DFT results

Q: What does r2SCAN on r2SCAN+rVV10 geometries give for an N atom (bonded to 2 H and C) of intact adsorbed aniline on bare cubic TaN(100), distorted (coverage 0.65 per nm²) (remark: the thin slab distorts; the surface is metastable, as it has a lower form)?
A: The Bader charge of N (ground state) is -1.32 e, the Bader charge of N (with the core hole, counting its charge) is -1.34 e and the adsorbate's gain of Bader electrons with the core hole (which overstates the charge transfer) is 0.68.

Q: What does PBEsol on HSE06 geometries give for a B-for-Si substitution (B_Si) in alpha-quartz SiO2 [P3221, No. 154] (charge 0, spin 1/2, about C1 symmetry, nucleus: Si with 4 O at 1.60 to 1.66 Å, 1.66 Å from the atom with the most spin)?
A: The net spin on the atom (in its Voronoi cell) is -0.004 electrons.

Q: What does r2SCAN meta-GGA give for interstitial F in amorphous In-Ga-Zn oxide (In:Ga:Zn = 10:1:1) (charge -1, as a fluoride ion, with F bonded to In at 2.16 Å, In at 2.23 Å, In at 2.34 Å) (remark: a learned potential made the glass)?
A: The highest harmonic wavenumber of the defect's atoms, with the host held is 368 cm-1 and the Bader charge of that F is -0.80 e.

Q: What does ωB97M-V//ωB97X-D3(BJ) give for the gas-phase dissociation Ti(NEt2)2⁻ → Ti(NEt2) + NEt2⁻ (remark: not checked against measurements; a ground state's spin is unsure)?
A: The dissociation energy at 0 K is 3.15 eV.